[r2SCAN+U+V] cubic rubidium manganese fluoride, element: Mn: mean Hubbard parameter U from r2SCAN linear-response calculations = 4.98 eV, mean extended Hubbard parameter V for metal–ligand pairs (r2SCAN, linear response) = 1.51 eV